Simulation summary

With PBEsol on r2SCAN+rVV10 geometries, we obtain for an unsupported 5-cation-layer HfO2 (111) slab cleaved from the centrosymmetric orthorhombic Pbcn phase (2 adsorbed H2O per face per 48 Å² surface unit cell, indices based on a 4.9 × 5.7 × 5.2 Å unit cell) (remark: not checked against measurements; it may have no barrier to the lower form; only metastable) an energy with respect to the bulk monoclinic (P21/c) phase and isolated H2O at 0 K of 179.0 meV per cation.